Task: estimate the r2SCAN result for tetragonal Nb5Se2 (space group I4/mmm, #139).
Answer: net magnetization 0.00 μB per atom

Q: What does r2SCAN give for tetragonal Mn3Pt5Zn2 (space group P4/m, #83)?
A: The net magnetization is 0.00 μB per atom.

Task: estimate the r²SCAN+rVV10 result for tetragonal strontium iron arsenide (space group I4/mmm, #139).
Answer: net magnetization 0.00 μB per atom

Task: estimate the r2SCAN result for orthorhombic BaNi5Sb3 (space group Cmcm, #63).
Answer: net magnetization 0.00 μB per atom

Q: What does r2SCAN give for SnNb5Se8 (space group C2/m)?
A: The net magnetization is 0.00 μB per atom.

Task: estimate the r2SCAN result for orthorhombic Cu2Pd5O8 (space group Immm, #71).
Answer: net magnetization 0.09 μB per atom

Q: What does rev-vdW-DF2 give for trigonal MgZr2Br6 (space group P-3m1, #164)?
A: The net magnetization is 0.00 μB per atom.

Task: estimate the r2SCAN result for Na3Zr2Sn2N5 (space group R3m).
Answer: net magnetization 0.00 μB per atom